non-crystalline GeSe, reaction Ge-Ge + HF → Ge-F + H-Ge of one molecule with one Ge-Ge bond, lowest found in a search over such bonds by r²SCAN+rVV10 (remark: this method missed its lab check on reaction energies; a learned potential made the glass) => ΔE_r with respect to the isolated gas molecule and the empty glass host (exothermic if < 0) -0.26 eV
rutile germanium dioxide, nearest-neighbor Ga_Ge–V_O pair, in its lowest form at each charge by r2SCAN (remark: not checked against measurements) => charge-state +1 relaxation volume, Fermi level pinned to the valence band edge 3.8 Å3, V_rel (q = +1, E_F = CBM) 12.0 Å3, strain derivative of the defect formation energy, dE_f/dε, for biaxial tension in the (001) plane, q = +1, E_F at the VBM -53 meV/%, strain derivative of the defect formation energy under uniaxial tension along [100], charge state +1, Fermi level at the VBM -14 meV/%
low-density a-InGaZnO4 (ρ = 5.53 g/cm³), O atom (of a hydroxyl; neighbours Ga at 1.90 Å (which has 5 O), Zn at 2.10 Å (4 O), Zn at 2.13 Å (4 O); H at 0.993 Å; 0.99 Å from the defect) at interstitial H (charge +1; as a hydroxyl; nearest metals Ga at 2.3 Å, Zn at 2.4 Å, Zn at 2.5 Å, Zn at 2.5 Å and Ga at 2.9 Å), 1 eV broadening, energy scale calibrated to ZnO's measured peak by r²SCAN with half a core hole (remark: not checked against measurements; a learned potential made the glass) => oxygen K-shell absorption cross-section σ at the spectrum's only peak 1.90 Mb
oxygen vacancy (V_O) close to the interface between amorphous HfO2 and amorphous Al2O3, 5.0 Å into the amorphous Al2O3 from interface 1, at a site bonded to 3 Al by HSE06 (remark: one site in one model; this method missed its lab check) => Fermi contact coupling of 27Al at the atom carrying the most spin, charge state +1 324.6 MHz
added helium atom in amorphous Ta4N5, in one cell, at the most stable site, with nearby atoms N 2.39, N 2.48, N 2.50, N 2.51, N 2.52, Ta 2.57, Ta 2.93, Ta 2.96, Ta 3.08, Ta 3.24 Å away, without zero-point energy by RPBE on rescaled r²SCAN geometries (remark: not checked against measurements; a learned potential made the glass) => lowest solution energy per atom vs. He gas 0.78 eV
non-crystalline Hf2Si2O5N2, reaction Si-O + HBr → Si-Br + H-O of one molecule with one Si-O bond, at one 1.68 Å bond picked as typical, with the attacked Si bonded to 2 O and 2 N, and the leaving O to 1 Si and 2 Hf at angles of 92° and 127° to the bond by r²SCAN+rVV10 (remark: this method missed its lab check on reaction energies; a learned potential made the glass; other bonds change too; the search is unsure in glasses with a metal; the molecule falls apart with no barrier; the attacked bond doesn't fully break) => ΔE_r with respect to the isolated gas molecule and the empty glass host (exothermic if < 0) 0.87 eV
α-cristobalite SiO2(101) with a single-silanol density of 4.9 nm⁻², band of the C-H stretch of CH bonded to two C and Ru (5 modes per cell) at the reacting site before the step O-Ru(C5H5)* + HCOOH → O-Ru(O2CH)* + CpH (earlier: RuCp2 binds at O-H and loses Cp as CpH), 1.6 nm² cell by PBEsol (remark: not checked against measurements; rough, from few k-points) => IR band intensity per simulation cell (sum over both field directions parallel to the surface) 14 km/mol
single Co atom adsorbed on a pseudomorphic Al bilayer on Ru(0001) by r²SCAN+rVV10 (remark: not checked against measurements; the adatom is metastable, as it's lower once it enters or rearranges the surface; the added element's arrangement is assumed) => hopping barrier along the easiest diffusion direction 0.171 eV, activation barrier for atomic exchange between the adatom and the surface layer 0.000 eV